Computed values

[DFT (LDA)] SrCaMgPBi (Cmc2_1, #36): volume per atom = 27 Å3/atom
[DFT-PBEsol] Ge5SnS4Se2 (P-3m1, #164): C44 = 68.87 GPa, ν (Hill average) = 0.216, aggregate compressional wave velocity VP = 5.040 km/s, polycrystalline transverse sound velocity = 3.031 km/s, Debye temperature from elastic constants = 364.3 K
[DFT-HSE06] InGa2P3 (Cmc2_1, #36): computed band-gap energy = 2.0 eV
[BLYP] Pt2PdSi (Fmmm, #69), on the lattice of Pt2PdAl: average DOS within approximately ±0.2 eV of the Fermi level = 0.250 states/eV per atom
[PET-OMAD-S (machine-learned potential)] half-Heusler NbIrGe (F-43m): lowest zone-center optical phonon frequency (negative if imaginary) = 191.3 cm⁻¹, directionally averaged lattice thermal conductivity κL at 300 K = 24.85 W/m-K, κl,avg (300 K, no isotope scattering) = 25.68 W/m-K
[mBEEF] Ti5Ga (Cmmm, #65), +3% uniaxial strain along [001]: volume per atom = 17 Å3/atom
[DFT (LDA)] Ti2MoGa (P4/mmm), on the lattice of Ti2MoAl: average DOS within approximately ±0.2 eV of the Fermi level = 0.672 states/eV per atom, mean Fermi speed = 3.545 10⁵ m/s
[DFT-HSE06] Cd4SSe2Te (I-42m, #121): volume per atom = 30 Å3/atom
[DFT (LDA)] SnHgS2 (P3m1, #156): computed band-gap energy = 0.3 eV
[DFT-HSE06] LiCN (Pnma, #62) (remark: doubtful: two programs disagree under PBEsol): lowest zone-center optical phonon frequency (negative if imaginary) = 62.23 cm⁻¹
[DFT-PBEsol] TaMo3 (P2/m, #10): intrinsic resistivity at 300 K = 4 uOhm cm
[vdW-DF3-opt2] ordered In0.5Ga0.5P (Cm, #8): computed band-gap energy = 0.8 eV [lab value: In0.5Ga0.5P (phase not stated): band gap 1.83 eV (p-type)]
[rev-vdW-DF2] YGeS (P4/nmm, #129): E_form = -1.5 eV per atom
[DFT (LDA)] NbIrCo2 (P4/mmm, #123), -0.8% biaxial strain in the (110) plane: volume per atom = 12 Å3/atom
[r²SCAN+D3(BJ)-ATM] β-BeO: lowest zone-center optical phonon frequency (negative if imaginary) = 187.0 cm⁻¹, direction-averaged optical dielectric constant = 2.877, directionally averaged long-wavelength refractive index = 1.696, optical birefringence (extraordinary minus ordinary) = -0.014 [lab value: BeO (bromellite, P63mc): size of the birefringence 0.015 (at 589 nm); BeO (hexagonal, P63mc): refractive index 1.72 (at 589 nm); BeO (wurtzite, P63mc): electronic permittivity 2.95]
[DFT-PBEsol] ZrCu2Ge2 (I4/mmm, #139): C33 = 205.2 GPa, C44 = 30.60 GPa, ν (Hill average) = 0.361, aggregate compressional wave velocity VP = 4.938 km/s, polycrystalline transverse sound velocity = 2.300 km/s, Debye temperature from elastic constants = 311.8 K